{"compound": "cubic C", "space_group": "No. 227", "system": "Ag_C defect, charge -1, spin 1, about C3v symmetry, nucleus: C with 4 C at 1.50 to 1.57 Å, 2.56 Å from the atom with the most spin, mean of 6 alike", "method": "r²SCAN on HSE06 geometries", "remark": "in a test radical the isotropic part was over 25% off the all-electron value", "isotropic ¹³C hyperfine coupling a [MHz]": -7.61, "axial ¹³C hyperfine coupling b (A∥ = a + 2b) [MHz]": 0.59}
{"compound": "4H-SiC", "space_group": "P63mc", "system": "Mg on Si's site next to interstitial C, 4H polytype, charge +1, spin 1/2, on the quasi-cubic site of Si, about Cs symmetry, nucleus: C with 3 C at 1.52 to 1.66 Å and 1 Mg at 1.91 Å, part of the defect and with the most spin", "method": "HSE06", "isotropic ¹³C hyperfine coupling a [MHz]": 187, "axial ¹³C hyperfine coupling b (A∥ = a + 2b) [MHz]": 56.2, "net spin on the atom (in its Voronoi cell) [electrons]": 0.529, "net s spin on the atom (in its PAW sphere) [electrons]": 0.036, "net p spin on the atom (in its PAW sphere) [electrons]": 0.308}